Simulation summary

According to rev-vdW-DF2, BH₂N(C(CH₃)(NCH₃))(CH₃) on Co(0001) has a shortest B–Co bond length between adsorbate and surface of 2.05 Å, a shortest H–Co bond length between adsorbate and surface of 1.71 Å, a shortest N–Co bond length between adsorbate and surface of 2.02 Å, a d(B–H) in the adsorbate of 1.29 Å, a d(B–N) in the adsorbate of 1.52 Å and a d_max(N-C) within the adsorbate of 1.48 Å.